Computed values

amorphous Al58Zr35Hf7 oxide by r2SCAN+rVV10 (remark: a learned potential made the glass; this method failed its lab check; its conductivities tend to be low) => k_AF (T = 300 K) 1.12 W/(m·K), α(300 K) 0.440 mm²/s
amorphous Si76Ga24 oxide by r²SCAN (remark: a learned potential made the glass) => DC dielectric constant 4.908
amorphous silicon boron zinc oxide (Si0.63B0.22Zn0.15O1.74) by r2SCAN+rVV10 (remark: a learned potential made the glass) => Born effective charge averaged over B atoms 2.22 e, Born effective charge averaged over O atoms -1.62 e, Born effective charge averaged over Si atoms 3.23 e, Born effective charge averaged over Zn atoms 1.95 e
a-AlLaON (33 at.% Al, 12.2 at.% La, 29.1 at.% O and 25.8 at.% N) by r2SCAN+rVV10 (remark: a learned potential made the glass; this method failed its lab check; its conductivities tend to be low) => thermal conductivity (Allen-Feldman, 600 K) 1.09 W/(m·K)
amorphous As20In18Se62 by r2SCAN+rVV10 (remark: a learned potential made the glass) => ε_∞ 8.67, relative permittivity ε_r (static) 22.7
amorphous aluminum silicon strontium oxide (Al0.59Si0.33Sr0.08O1.625) by r2SCAN with HSE06's shift (remark: a learned potential made the glass) => calculated E_g (Tauc) 6.169 eV, refractive index at 633 nm 1.621
amorphous Si60H21N19 at 2.312 g/cm³ by r2SCAN+rVV10 (remark: a learned potential made the glass) => minimum thermal conductivity at room temperature (Cahill-Pohl model) 1.2 W/(m·K), high-temperature minimum thermal conductivity (Cahill model) 1.5 W/(m·K), longitudinal acoustic (LA) sound velocity v_LA 7.60 km/s, transverse sound velocity v_t 4.34 km/s
amorphous Si86Y14 oxynitride with 72% N by r2SCAN+rVV10 (remark: a learned potential made the glass) => density 3.322 g/cm³, Young's modulus of elasticity 187.954 GPa, average cation CN 4.340, bond length (mean) 1.867 angstrom, ΔE_f -1.676 eV atom⁻¹
amorphous lanthanum silicon aluminum oxide (La0.56Si0.24Al0.2O1.62) by a learned potential => density 4.894 g/cm³, atom density 66.665 atoms/nm³, average cation coordination 5.788
a-HfO2, Au_{i}, ⟨…⟩ over sites by HSE (remark: this method missed its lab check; a learned potential made the glass) => vertical defect level above E_v, charge state +1 to +2 -0.02 eV, vertical trap depth below the conduction band edge for q = +1 → +2 5.66 eV, vertical defect level above E_v, charge state +1 to 0 5.37 eV, vertical trap depth below the conduction band edge for q = +1 → 0 0.26 eV, vertical defect level above E_v, charge state 0 to +1 2.09 eV, vertical trap depth below the conduction band edge for q = 0 → +1 3.56 eV
amorphous zinc tin gallium aluminum oxide (Zn0.55Sn0.21Ga0.13Al0.11O1.33) by r2SCAN+rVV10 (remark: a learned potential made the glass) => ε_∞ 3.95, relative permittivity ε_r (static) 13.5
amorphous tin indium silicon oxide (Sn0.56In0.39Si0.05O1.805) by r2SCAN+rVV10 (remark: a learned potential made the glass; this method failed its lab check; its conductivities tend to be low) => thermal conductivity (Allen-Feldman, 100 K) 0.423 W/(m·K), thermal conductivity (Allen-Feldman, 150 K) 0.558 W/(m·K), thermal conductivity (Allen-Feldman, 200 K) 0.651 W/(m·K), thermal conductivity (Allen-Feldman, 250 K) 0.716 W/(m·K), thermal conductivity (Allen-Feldman, 400 K) 0.818 W/(m·K), thermal conductivity (Allen-Feldman, 500 K) 0.849 W/(m·K)
amorphous lanthanum tantalum oxide (La0.51Ta0.49O1.99) by r2SCAN+rVV10 (remark: a learned potential made the glass) => ε_∞ 4.20, relative permittivity ε_r (static) 21.7
a-Mo-N-W (33 at.% N and 20 at.% W, balance Mo) by r²SCAN (remark: a learned potential made the glass; this method failed its lab check) => thermal conductivity at 600 K 8.94 W/(m·K)
a-Te-Sb (11 at.% Sb, balance Te) by r2SCAN+rVV10 (remark: a learned potential made the glass) => isochoric specific heat capacity from harmonic phonons at 100 K 0.170 J/g·K, isochoric specific heat capacity from harmonic phonons at 150 K 0.183 J/g·K, isochoric specific heat capacity from harmonic phonons at 200 K 0.189 J/g·K, isochoric specific heat capacity from harmonic phonons at 250 K 0.191 J/g·K, isochoric specific heat capacity from harmonic phonons at room temperature 0.193 J/g·K, isochoric specific heat capacity from harmonic phonons at 400 K 0.194 J/g·K
amorphous silicon boron aluminum oxide (Si0.67B0.19Al0.14O1.835) by r2SCAN+rVV10 (remark: a learned potential made the glass; the cells have voids) => Born effective charge averaged over Al atoms 2.64 e, Born effective charge averaged over B atoms 2.21 e, Born effective charge averaged over O atoms -1.59 e, Born effective charge averaged over Si atoms 3.17 e
amorphous Ge31In18S41Te10 by r2SCAN+rVV10 (remark: a learned potential made the glass) => density 4.54 g/cm³
a-Si2N2O, As_{Si} by HSE (remark: this method missed its lab check in oxides; a learned potential made the glass) => SD of vertical charge transition level from E_VBM across defect sites (q: +1 → 0) 0.43 eV, SD of vertical charge transition level from E_VBM across defect sites (q: 0 → +1) 0.41 eV, SD of vertical charge transition level from E_VBM across defect sites (q: 0 → -1) 0.41 eV
amorphous zinc germanium indium tin oxide (Zn0.5Ge0.26In0.13Sn0.11O1.435) by r2SCAN+rVV10 (remark: a learned potential made the glass) => minimum thermal conductivity at room temperature (Cahill-Pohl model) 0.94 W/(m·K), high-temperature minimum thermal conductivity (Cahill model) 1.0 W/(m·K), longitudinal acoustic (LA) sound velocity v_LA 5.01 km/s, transverse sound velocity v_t 2.54 km/s
a-SrTiO3, O_{i}, ⟨…⟩ over sites by HSE (remark: this method missed its lab check; a learned potential made the glass; only 3 of 6 sites gave a value; often inside a band) => vertical defect level above E_v, charge state 0 to +1 -0.19 eV, vertical trap depth below the conduction band edge for q = 0 → +1 5.05 eV
amorphous boron aluminum silicon oxide (B0.41Al0.4Si0.19O1.595) by r²SCAN (remark: a learned potential made the glass) => DC dielectric constant 5.360
a-(Zr0.54Hf0.27Ti0.19)O2 by r2SCAN+rVV10 (remark: a learned potential made the glass) => isochoric specific heat capacity from harmonic phonons at 100 K 0.157 J/g·K, isochoric specific heat capacity from harmonic phonons at 150 K 0.246 J/g·K, isochoric specific heat capacity from harmonic phonons at 200 K 0.316 J/g·K, isochoric specific heat capacity from harmonic phonons at 250 K 0.368 J/g·K, isochoric specific heat capacity from harmonic phonons at room temperature 0.406 J/g·K, isochoric specific heat capacity from harmonic phonons at 400 K 0.454 J/g·K
a-SiN1.151 (mass density 2.68 g cm⁻³) by r2SCAN+rVV10 (remark: a learned potential made the glass) => hydrostatic pressure -7.5 GPa
a-As-Se-Te-Ge (29 at.% Se, 23 at.% Te and 17 at.% Ge, balance As) by r2SCAN+rVV10 (remark: a learned potential made the glass; this method failed its lab check; its conductivities tend to be low) => thermal conductivity (Allen-Feldman, 100 K) 0.123 W/(m·K), thermal conductivity (Allen-Feldman, 150 K) 0.129 W/(m·K), thermal conductivity (Allen-Feldman, 200 K) 0.132 W/(m·K), thermal conductivity (Allen-Feldman, 250 K) 0.133 W/(m·K), thermal conductivity (Allen-Feldman, 400 K) 0.135 W/(m·K), thermal conductivity (Allen-Feldman, 500 K) 0.135 W/(m·K)